First-principles data

r²SCAN predicts that Hf-doped Cu Σ5 (310)[001] symmetric tilt grain boundary (fcc) (substitutional at the most compressed Cu site, one solute per 0.81 nm²) (remark: this method missed its lab check) has a segregation energy relative to a substitutional site in bulk Cu (negative = favorable segregation) of 0.26 eV.